Simulation summary

1. AlLaSn (space group I4/mmm): MS-PBEl (remark: doubtful: the average over energy may be far from the value at the Fermi level itself, and can even change the other way) D(E) averaged from about 0.2 eV below to about 0.2 eV above E$_{F}$ 0.606 states/eV per atom
2. AgCu$_{3}$Al$_{4}$ (space group Cmmm): hybrid DFT (HSE06) D(E) averaged from about 0.2 eV below to about 0.2 eV above E$_{F}$ 0.211 states/eV per atom
3. Mo$_{2}$B$_{3}$ (space group Imm2): AM05 D(E) averaged from about 0.2 eV below to about 0.2 eV above E$_{F}$ 0.323 states/eV per atom
4. PtCu$_{2}$Al (space group P2/m): r2SCAN-L D(E) averaged from about 0.2 eV below to about 0.2 eV above E$_{F}$ 0.338 states/eV per atom, average Fermi velocity 6.562 10⁵ m/s
5. YAu2Al (space group Fm-3m): DFT (LDA) D(E) averaged from about 0.2 eV below to about 0.2 eV above E$_{F}$ 0.412 states/eV per atom, average Fermi velocity 7.947 10⁵ m/s
6. molybdenum monocarbide (space group Cmcm), at 12 GPa: DFT (PBEsol) D(E) averaged from about 0.2 eV below to about 0.2 eV above E$_{F}$ 0.457 states/eV per atom, average Fermi velocity 6.141 10⁵ m/s
7. MoPt$_{5}$ (space group Cmmm): HSEsol D(E) averaged from about 0.2 eV below to about 0.2 eV above E$_{F}$ 0.726 states/eV per atom
8. Ti$_{2}$VZn (space group P4/mmm): hybrid DFT (HSE06) D(E) averaged from about 0.2 eV below to about 0.2 eV above E$_{F}$ 0.911 states/eV per atom, average Fermi velocity 3.187 10⁵ m/s
9. Pb$_{4}$GeSn$_{3}$ (space group Amm2), -0.8% biaxial strain in the (010) plane: hybrid DFT (HSE06) D(E) averaged from about 0.2 eV below to about 0.2 eV above E$_{F}$ 0.108 states/eV per atom, E$_{strained}$ − E$_{unstrained}$ 1.060 meV per atom, half-trace of the in-plane stress tensor (compression negative) -0.581 GPa
10. CaMgZn$_{2}$In (space group I$\bar{4}$m2): HSE03 D(E) averaged from about 0.2 eV below to about 0.2 eV above E$_{F}$ 0.422 states/eV per atom
11. Ti$_{5}$Ru (space group P4/mmm): DFT (r2SCAN) D(E) averaged from about 0.2 eV below to about 0.2 eV above E$_{F}$ 1.276 states/eV per atom
12. Ru$_{2}$Pt (space group P$\bar{6}$m2): DFT (r2SCAN) D(E) averaged from about 0.2 eV below to about 0.2 eV above E$_{F}$ 1.001 states/eV per atom